First-principles data

According to r2SCAN meta-GGA, SrPt2Ge [Pnma] has an absorption of a small sphere in water (400 to 700 nm) of 16 μm²/μm³ and an absorption of a small sphere in water (700 to 1350 nm) of 7.1 μm²/μm³. At the r2SCAN meta-GGA level, Th4Pt3Au [Imm2] shows a reflectance (450 nm) of 40 %, a reflectance (550 nm) of 55 %, a reflectance (633 nm) of 58 % and a reflectance (650 nm) of 58 %. At the r2SCAN meta-GGA level, Ba2Pt [Fm-3m] shows a states at the Fermi level per eV per atom of its element (Ba 5d) of 0.58 and a states at the Fermi level per eV per atom of its element (Pt 5d) of 0.082. According to r2SCAN meta-GGA, Fe2RhSn [F-43m] has a calculated band gap of 0.0 eV. According to r2SCAN meta-GGA, the 99Ru Mössbauer effect in Sc2Ru5GaSi2 [P4/mbm] has a mean isomer shift against Ru metal of -0.39 mm/s. At the r2SCAN meta-GGA level, Cu7P12S9Br7 [P63mc] shows an electron density of states mass of 5.3 m_e, an effective density of conduction states at 300 K of 3.1e+20 per cm³, a distance to the next conduction band of 0.00 eV, a hole mass of 3.2 m_e, a hole density of states mass of 3.9 m_e and an effective density of valence states at 300 K of 2e+20 per cm³. According to r2SCAN+rVV10, SrCaN [C2/m] has a states at the Fermi level of 0.28 per eV per atom. At the r2SCAN meta-GGA level, ScGa6Al2 [P21/c] shows an electrons per atom (filled shells, Sc 3d) of 2.1, a band centre from the Fermi level (filled shells, Sc 3d) of -2.21 eV, an electrons per atom (filled shells, Ga 4s) of 1.1, a band centre from the Fermi level (filled shells, Ga 4s) of -6.08 eV, an electrons per atom (filled shells, Ga 4p) of 2.0 and a band centre from the Fermi level (filled shells, Ga 4p) of -3.73 eV.